{"compound": "Br5CdK2Rb", "space_group": "I4/mcm, no. 140", "method": "r²SCAN+rVV10", "V/N [A^3/atom]": 33.0}
{"compound": "Cs2O12Pu3Th", "space_group": "R-3, no. 148", "method": "r²SCAN+U", "Pu spin moment magnitude (with SOC) [μB]": 1.80, "total spin moment (SOC included) [μB per formula unit]": 5.73}
{"compound": "InSe2", "space_group": "C2/m", "method": "r²SCAN+rVV10", "modulus of rigidity [GPa]": 14.8, "tensile modulus [GPa]": 38.7, "ν": 0.31, "crystal density [g/cm^3]": 5.78, "bulk modulus of elasticity [GPa]": 30.4, "universal elastic anisotropy (A_U)": 1.7}
{"compound": "Al2AuRu", "space_group": "P4/mmm, no. 123", "method": "r²SCAN", "absolute value of the nuclear quadrupole coupling constant of aluminum [MHz]": 1.11, "highest nuclear quadrupole resonance frequency of aluminum [MHz]": 0.333}